First-principles data

PBEsol on rescaled r2SCAN geometries gives He trapped at a vacancy of Ti in TiSi2 in Fddd (He next to 10 Si and 4 Ti) (remark: not checked against measurements) a binding energy Eb between the vacancy and the He interstitial (zero-point vibrations omitted, positive if binding is favourable) of 2.73 eV and a trapping energy of interstitial helium at the vacancy (positive if trapping is favourable, including r2SCAN zero-point energy) of 2.74 eV.